DFT results

When a freestanding sheet of monoclinic SSb₂SeTe [P2/m, monoclinic] (2-layer slab) is calculated with PBE+D3(BJ), the mean distance to the nearest neighbour is 2.790 Å, the height between the outermost atoms is 16.78 Å and the mean spacing of the layers is 9.538 Å.
We ran SevenNet-0+D3(BJ) (machine-learned potential) on trigonal Al₄In₄N₁₂Sc₃Y [P3m1, trigonal] and found that its bulk modulus is 179 GPa.
When the (100) facet of body-centered tetragonal zinc oxide (t_film = 11.0 Å) is calculated with MS2 (remark: doubtful: it includes the strain energy of another functional's geometry), the surface energy is 0.69 J/m2.
We ran r²SCAN+rVV10 on a freestanding sheet of monoclinic arsenic triselenide [P2₁/c, monoclinic] (3-layer slab) and found that its ionization energy is 5.58 eV.
We ran SevenNet-0 (machine-learned potential) on tetragonal AsBaFe₂P [I4mm, tetragonal] and found that its elastic constant C44 is 25.38 GPa, its Poisson's ratio (Hill average) is 0.290, its longitudinal speed of sound in a polycrystal is 4.169 km/s, its transverse speed of sound in a polycrystal is 2.266 km/s and its elastic Debye temperature is 281.7 K.
When the (0001) facet of rhombohedral bismuth (t_film = 11.6 Å) is calculated with DFT (PBEsol) (remark: doubtful), the work function is 4.23 eV. Experiment gives Bi (R-3m) a work function of 4.22 eV (photoelectric).
When the (110) facet of tetragonal EuO₂Sr [P4/mmm, tetragonal] (t_film = 5.1 Å) is calculated with r2SCAN meta-GGA, the work function is 2.10 eV.
When the (111) surface of NaTh3 [Pm-3m] (11.4 Å film) is calculated with DFT (PBEsol), the surface energy is 0.93 J/m2.
We ran r2SCAN meta-GGA on neutral antisite Ge on the Si sublattice (site 4 of 8) in triclinic Ge₃Si₄ [P1, triclinic] (calculated in a cell of 28 atoms) and found that its mean outward shift of the defect site's first shell of neighbours is 0.037 Å and its largest shift of a host atom is 0.039 Å.
When a neutral S monovacancy (site 4 of 4) in trigonal Ga₂SSe [P3m1, trigonal] (calculated in a cell of 48 atoms) is calculated with PBE+D3(BJ), the theoretical widest gap near the Fermi level is 0.518 eV and the theoretical gap between filled and empty levels is 0.518 eV.
We ran PBE+D3(BJ) on the (112̄0) facet of trigonal Al₂Mg [P3̄m1, trigonal] (t_film = 7.4 Å) (remark: doubtful: it includes the strain energy of another functional's geometry) and found that its surface energy is 1.13 J/m2.
We ran r2SCAN meta-GGA on trigonal BaCaH₁₈Re₂ [P3̄m1, trigonal] (remark: doubtful: it includes the strain energy of another functional's geometry) and found that its energy of formation is -0.30 eV/atom.
We ran HSE03 on the (0001) facet of ilmenite-type magnesium titanate (t_film = 18.5 Å) and found that its ionization energy is 6.87 eV.
When a neutral Ta monovacancy in sulvanite-type copper tantalum selenide [P4̄3m, cubic] (calculated in a cell of 32 atoms) is calculated with r2SCAN meta-GGA, the mean outward shift of the defect site's first shell of neighbours is -0.143 Å and the largest shift of a host atom is 0.143 Å.
We ran DFT (PBEsol) on GeTiSn2O8 [R3m] and found that its energy of formation is -1.80 eV/atom.
We ran r2SCAN meta-GGA on BaLaFe2O6 [Fm-3m] and found that its net moment is 0.86 μB/atom.
When a sheet of InTe [R3m] (3 layers) is calculated with HSE06@PBE (remark: doubtful), the ionization energy is 5.01 eV.
We ran MACE-MPA-0 (machine-learned potential) on a neutral H interstitial defect in rhombohedral AlGaO₃ [R32, rhombohedral] (40-atom cell, μi = μi(pure element)) and found that its defect formation energy is 0.89 eV.
When neutral antisite Ga on the P sublattice (site 2 of 2) in monoclinic As₃Ga₅P₂ [Cm, monoclinic] (calculated in a cell of 30 atoms) is calculated with DFT (PBE), the mean outward shift of the defect site's first shell of neighbours is 0.041 Å and the largest shift of a host atom is 0.069 Å.
We ran DFT (PBEsol) on orthorhombic HfN₄Ti₂Zr [Pmmm, orthorhombic] and found that its density of states within about 0.4 eV of the Fermi level is 0.391 states/eV per atom.
When the (010) facet of orthorhombic BiGaIrNi [Pmn2₁, orthorhombic] (t_film = 10.5 Å) is calculated with r2SCAN meta-GGA, the surface energy is 1.50 J/m2.
When palladosilicide (palladium silicide) is calculated with DFT (PBE), the density of states within about 0.4 eV of the Fermi level is 0.218 states/eV per atom.
We ran DFT (PBE) on the (010) facet of orthorhombic BaSr [Cmmm, orthorhombic] (t_film = 16.8 Å) (remark: doubtful: it includes the strain energy of another functional's geometry) and found that its surface energy is 0.34 J/m2.
When the (100) facet of orthorhombic Al₂GaPtRu₂ [Cmmm, orthorhombic] (t_film = 10.6 Å) is calculated with DFT-LDA, the density of states at the Fermi level is 0.431 states/eV per atom.